| Compound | Symmetry | Method | Remark | m<sub>e</sub>* [m_0] |
|---|---|---|---|---|
| Au2 K1 Na1 Te2 | No. 38 | vdW-DF | - | 0.61 |
| ScSbO<sub>4</sub> | P2<sub>1</sub>/c | LDA | - | 0.48 |
| Bi1 F4 Na1 | No. 141 | r²SCAN | - | 1.09 |
| MoWO4Cl4 | Pm | rVV10 | doubtful | 1.17 |
| Tl2In3Cl2Br3 | Cm | BEEF-vdW | doubtful | 0.37 |
| ScAgS2 | P-3m1 | HSE | - | 0.55 |
| ordered Sc<sub>2</sub>Se<sub>1.75</sub>S<sub>1.25</sub> | C2 | GGA-PBEsol | - | 0.38 |
| ordered LaBr<sub>2</sub>I<sub>0.5</sub>Cl<sub>0.5</sub> | Amm2 | GGA-PBEsol | - | 1.55 |